First-principles data

orthorhombic SiTe (#36)
functional: r2SCAN+rVV10
maximum phonon frequency: 510 1/cm
highest LO phonon frequency at Γ: 510 1/cm
phonon band centre: 209 1/cm
Debye temp. (from avg. phonon frequency): 400 K
maximum phonon gap: 41 1/cm
zero-point energy: 38.8 meV per atom

SrAgF5 (C2/c)
functional: r2SCAN
maximum phonon frequency: 563 1/cm
highest LO phonon frequency at Γ: 562 1/cm
phonon band centre: 222 1/cm
Debye temp. (from avg. phonon frequency): 425 K
maximum phonon gap: 41 1/cm
zero-point energy: 41.2 meV per atom

Ba2CdReO6 (Fm-3m)
functional: r2SCAN
remark: has imaginary modes; may be too low, without LO-TO splitting
maximum phonon frequency: 818 1/cm

tetragonal TiSnO$_4$ (#119)
functional: r2SCAN
maximum phonon frequency: 824 1/cm
highest LO phonon frequency at Γ: 824 1/cm
phonon band centre: 384 1/cm
Debye temp. (from avg. phonon frequency): 736 K
maximum phonon gap: 13 1/cm
zero-point energy: 71.4 meV per atom

double perovskite Ca₂CoWO₆
functional: r2SCAN+U
maximum phonon frequency: 820 1/cm
phonon band centre: 341 1/cm
Debye temp. (from avg. phonon frequency): 655 K
maximum phonon gap: 90 1/cm
zero-point energy: 63.5 meV per atom
heat capacity per unit mass at constant volume and 298 K: 0.466 kJ/(kg K)

MgMnSnO4 (Imma)
functional: r2SCAN+U
maximum phonon frequency: 673 1/cm
highest LO phonon frequency at Γ: 673 1/cm
phonon band centre: 352 1/cm
Debye temp. (from avg. phonon frequency): 676 K
maximum phonon gap: 0 1/cm
zero-point energy: 65.5 meV per atom

HfTi2Pd4Sb4 (I-42m)
functional: r2SCAN
maximum phonon frequency: 249 1/cm
phonon band centre: 155 1/cm
Debye temp. (from avg. phonon frequency): 297 K
maximum phonon gap: 0 1/cm
zero-point energy: 28.8 meV per atom
heat capacity per unit mass at constant volume and 298 K: 0.219 kJ/(kg K)

orthorhombic SrNi$_2$P$_4$ (#70)
functional: r2SCAN
maximum phonon frequency: 447 1/cm
phonon band centre: 243 1/cm
Debye temp. (from avg. phonon frequency): 466 K
maximum phonon gap: 14 1/cm
zero-point energy: 45.2 meV per atom
heat capacity per unit mass at constant volume and 298 K: 0.466 kJ/(kg K)

orthorhombic LaNiIn$_4$ (#63)
functional: r2SCAN
maximum phonon frequency: 217 1/cm
phonon band centre: 111 1/cm
Debye temp. (from avg. phonon frequency): 214 K
maximum phonon gap: 13 1/cm
zero-point energy: 20.7 meV per atom
heat capacity per unit mass at constant volume and 298 K: 0.222 kJ/(kg K)

tetragonal PdAlCrO$_6$ (#102)
functional: r2SCAN
remark: may be too low, without LO-TO splitting
maximum phonon frequency: 776 1/cm

tetragonal CaBiSe$_2$F (#129)
functional: r2SCAN+rVV10
maximum phonon frequency: 405 1/cm
highest LO phonon frequency at Γ: 405 1/cm
phonon band centre: 148 1/cm
Debye temp. (from avg. phonon frequency): 284 K
maximum phonon gap: 0 1/cm
zero-point energy: 27.5 meV per atom

monoclinic Al$_2$Te$_5$ (#12)
functional: r2SCAN+rVV10
maximum phonon frequency: 389 1/cm
phonon band centre: 145 1/cm
Debye temp. (from avg. phonon frequency): 278 K
maximum phonon gap: 82 1/cm
zero-point energy: 27.0 meV per atom
heat capacity per unit mass at constant volume and 298 K: 0.238 kJ/(kg K)

rhombohedral MgTe (#160)
functional: r2SCAN+rVV10
maximum phonon frequency: 292 1/cm
highest LO phonon frequency at Γ: 292 1/cm
phonon band centre: 160 1/cm
Debye temp. (from avg. phonon frequency): 307 K
maximum phonon gap: 107 1/cm
zero-point energy: 29.8 meV per atom
measured: MgTe (phase not stated): zone-centre LO phonon = 292 cm⁻¹ (300 K, Raman spectroscopy)

monoclinic NiP$_2$O$_7$ (#4)
functional: r2SCAN+U
maximum phonon frequency: 1192 1/cm
highest LO phonon frequency at Γ: 1192 1/cm
phonon band centre: 530 1/cm
Debye temp. (from avg. phonon frequency): 1017 K
maximum phonon gap: 143 1/cm
zero-point energy: 98.6 meV per atom

orthorhombic BeGeN$_2$ (#33)
functional: r2SCAN
maximum phonon frequency: 933 1/cm
highest LO phonon frequency at Γ: 933 1/cm
phonon band centre: 545 1/cm
Debye temp. (from avg. phonon frequency): 1045 K
maximum phonon gap: 79 1/cm
zero-point energy: 101.4 meV per atom

tetragonal Mg$_4$MnSe$_5$ (#82)
functional: r2SCAN+rVV10
maximum phonon frequency: 331 1/cm
highest LO phonon frequency at Γ: 331 1/cm
phonon band centre: 185 1/cm
Debye temp. (from avg. phonon frequency): 354 K
maximum phonon gap: 48 1/cm
zero-point energy: 34.3 meV per atom

monoclinic BaMn$_3$(P$_2$O$_7$)$_2$ (#14)
functional: r2SCAN+U
maximum phonon frequency: 1221 1/cm
highest LO phonon frequency at Γ: 1221 1/cm
phonon band centre: 470 1/cm
Debye temp. (from avg. phonon frequency): 901 K
maximum phonon gap: 173 1/cm
zero-point energy: 87.3 meV per atom

cubic La$_7$AgMn$_8$O$_{24}$ (#221)
functional: r2SCAN+U
remark: has imaginary modes; may be too low, without LO-TO splitting
maximum phonon frequency: 620 1/cm

V$_2$CP MAX phase
functional: r2SCAN
maximum phonon frequency: 665 1/cm
phonon band centre: 371 1/cm
Debye temp. (from avg. phonon frequency): 711 K
maximum phonon gap: 116 1/cm
zero-point energy: 68.9 meV per atom
heat capacity per unit mass at constant volume and 298 K: 0.524 kJ/(kg K)

trigonal Sr$_3$Ga$_3$Ge$_2$TaO$_{14}$ (#150)
functional: r2SCAN
maximum phonon frequency: 836 1/cm
highest LO phonon frequency at Γ: 833 1/cm
phonon band centre: 360 1/cm
Debye temp. (from avg. phonon frequency): 691 K
maximum phonon gap: 40 1/cm
zero-point energy: 66.9 meV per atom

hexagonal WCoP$_2$ (#194)
functional: r2SCAN
maximum phonon frequency: 439 1/cm
phonon band centre: 264 1/cm
Debye temp. (from avg. phonon frequency): 506 K
maximum phonon gap: 57 1/cm
zero-point energy: 49.1 meV per atom
heat capacity per unit mass at constant volume and 298 K: 0.282 kJ/(kg K)

monoclinic KTlO (#12)
functional: r2SCAN+rVV10
maximum phonon frequency: 455 1/cm
highest LO phonon frequency at Γ: 455 1/cm
phonon band centre: 168 1/cm
Debye temp. (from avg. phonon frequency): 321 K
maximum phonon gap: 64 1/cm
zero-point energy: 31.2 meV per atom

monoclinic Mg$_3$BiSb (#11)
functional: r2SCAN+rVV10
maximum phonon frequency: 304 1/cm
highest LO phonon frequency at Γ: 300 1/cm
phonon band centre: 155 1/cm
Debye temp. (from avg. phonon frequency): 297 K
maximum phonon gap: 18 1/cm
zero-point energy: 28.8 meV per atom

Y3ScS6 (R-3)
functional: r2SCAN
maximum phonon frequency: 379 1/cm
highest LO phonon frequency at Γ: 379 1/cm
phonon band centre: 203 1/cm
Debye temp. (from avg. phonon frequency): 389 K
maximum phonon gap: 0 1/cm
zero-point energy: 37.7 meV per atom